Simulation summary

crystal & symmetry & functional & result \\
\hline
CrP2O6 & C2/c & r2SCAN+U & 3d orbital population per Cr atom (occupied states) 4.3; barycentre of the filled part of the Cr 3d band referenced to the valence band edge E$_{v}$ -2.14 eV; 3p orbital population per P atom (occupied states) 0.9; barycentre of the filled part of the P 3p band referenced to the valence band edge E$_{v}$ -8.54 eV; 2p orbital population per O atom (occupied states) 4.7; barycentre of the filled part of the O 2p band referenced to the valence band edge E$_{v}$ -6.44 eV \\
Yb2Be2NiSi2O10 & P21/c & r2SCAN+U & 5d orbital population per Yb atom (occupied states) 1.1; barycentre of the filled part of the Yb 5d band referenced to the valence band edge E$_{v}$ -3.62 eV; 4f orbital population per Yb atom (occupied states) 13; barycentre of the filled part of the Yb 4f band referenced to the valence band edge E$_{v}$ -1.79 eV; 3d orbital population per Ni atom (occupied states) 8.2; barycentre of the filled part of the Ni 3d band referenced to the valence band edge E$_{v}$ -2.69 eV \\
ScNi$_{2}$RuC & P4/mmm & DFT (r2SCAN) & 3d orbital population per Sc atom (occupied states) 1.8; occupied Sc 3d band center relative to the Fermi level -3.02 eV; 3d orbital population per Ni atom (occupied states) 8.8; occupied Ni 3d band center relative to the Fermi level -2.51 eV; 4d orbital population per Ru atom (occupied states) 7.2; occupied Ru 4d band center relative to the Fermi level -3.13 eV \\
Rb2LiVS4 & Fddd & r2SCAN+rVV10 & 4p orbital population per Rb atom (occupied states) 6.0; barycentre of the filled part of the Rb 4p band referenced to the valence band edge E$_{v}$ -9.97 eV; 3d orbital population per V atom (occupied states) 3.7; barycentre of the filled part of the V 3d band referenced to the valence band edge E$_{v}$ -2.22 eV; 3p orbital population per S atom (occupied states) 4.8; barycentre of the filled part of the S 3p band referenced to the valence band edge E$_{v}$ -1.67 eV \\
Ca$_{2}$LaPt$_{2}$ & P2$_{1}$/m & DFT (r2SCAN) & 5d orbital population per La atom (occupied states) 2.2; occupied La 5d band center relative to the Fermi level -2.67 eV; 4f orbital population per La atom (occupied states) 0.2; occupied La 4f band center relative to the Fermi level -2.55 eV; 5d orbital population per Pt atom (occupied states) 9.2; occupied Pt 5d band center relative to the Fermi level -3.22 eV \\
Sc$_{2}$AuGa & P4/mmm & DFT (r2SCAN) & 4p orbital population per Ga atom (occupied states) 2.7; occupied Ga 4p band center relative to the Fermi level -2.55 eV \\
Zn4V2O9 & P21 & DFT (r2SCAN) & 3d orbital population per Zn atom (occupied states) 9.9; barycentre of the filled part of the Zn 3d band referenced to the valence band edge E$_{v}$ -4.46 eV; 3d orbital population per V atom (occupied states) 2.9; barycentre of the filled part of the V 3d band referenced to the valence band edge E$_{v}$ -3.65 eV; 2p orbital population per O atom (occupied states) 5.0; barycentre of the filled part of the O 2p band referenced to the valence band edge E$_{v}$ -2.83 eV \\
La2Ir3ZnGe4 & P-4m2 & DFT (r2SCAN) & 5d orbital population per La atom (occupied states) 2.2; occupied La 5d band center relative to the Fermi level -2.73 eV; 4f orbital population per La atom (occupied states) 0.2; occupied La 4f band center relative to the Fermi level -1.86 eV; 5d orbital population per Ir atom (occupied states) 8.1; occupied Ir 5d band center relative to the Fermi level -2.74 eV \\
Ca4PdIn & C2/c & DFT (r2SCAN) & 4d orbital population per Pd atom (occupied states) 9.7; occupied Pd 4d band center relative to the Fermi level -3.19 eV; 5s orbital population per In atom (occupied states) 1.7; occupied In 5s band center relative to the Fermi level -5.31 eV; 5p orbital population per In atom (occupied states) 3.7; occupied In 5p band center relative to the Fermi level -1.26 eV \\
MgRu2O6 & P-31m & DFT (r2SCAN) & 4d orbital population per Ru atom (occupied states) 5.5; barycentre of the filled part of the Ru 4d band referenced to the valence band edge E$_{v}$ -4.42 eV; 2p orbital population per O atom (occupied states) 4.9; barycentre of the filled part of the O 2p band referenced to the valence band edge E$_{v}$ -3.54 eV \\
CaLaPd5Ge2 & P4/mmm & DFT (r2SCAN) & 5d orbital population per La atom (occupied states) 2.1; occupied La 5d band center relative to the Fermi level -3.11 eV; 4f orbital population per La atom (occupied states) 0.2; occupied La 4f band center relative to the Fermi level -2.83 eV; 4d orbital population per Pd atom (occupied states) 9.3; occupied Pd 4d band center relative to the Fermi level -3.30 eV \\
ScMg$_{2}$CSb & P4/mmm & DFT (r2SCAN) & 5p orbital population per Sb atom (occupied states) 4.5; occupied Sb 5p band center relative to the Fermi level -3.00 eV \\